First-principles data

PET-OMat-S (machine-learned potential) gives Al₂SbCl in R3̄m an elastic stiffness constant C11 of 50.83 GPa, an elastic stiffness constant C12 of 42.12 GPa, an elastic stiffness constant C13 of 20.13 GPa, an elastic stiffness constant C33 of 43.13 GPa and an elastic stiffness constant C44 of -6.47 GPa.

HSE06@PBE predicts that a 2D sheet of indium(II) selenide has a theoretical energy gap of 2.1 eV.

PBE+D3 predicts that Ga₃In₄P₇ in R3m has an electron effective mass of 0.07 m_e.

LAK predicts that NbTiO4 in P4/mmm (+1.6% uniaxial strain along [001]) has a magnetic moment of 0.2 μ_B/atom.

PBEsol predicts that HgAgNaTe₂ in P4̄m2 (remark: doubtful) has an elastic stiffness constant C44 of 13.67 GPa, a polycrystalline Poisson's ratio ν (Hill average) of 0.354, a longitudinal sound speed in the polycrystalline material of 2.903 km/s, a transverse sound velocity v_t of the polycrystalline aggregate of 1.379 km/s and an elastic Debye temperature θ_D of 149.3 K.

LDA predicts that WSnO₅ in I4mm (at 3 GPa) has a theoretical energy gap of 2.0 eV.

TPSS predicts that WPb2 in P6222 has a theoretical energy gap of 0.0 eV.

PBEsol predicts that CdPtLi₂ in F4̄3m has an atomic volume of 16 A^3/atom.